Computed values

CCSD(T)//ωB97X-D3(BJ) run on gas-phase dissociation SeCl(SMe) → SeCl + SMe (remark: not checked against measurements) finished: bond dissociation energy at 0 K = 2.42 eV
ωB97M-V//ωB97X-D3(BJ) run on gas-phase electron–ZrCl(OH) collision process yielding the Zr(OH)⁺ fragment ion, a neutral Cl atom and 2 free electrons (remark: not checked against measurements; a ground state's spin is unsure) finished: thermochemical threshold energy at 0 K = 11.33 eV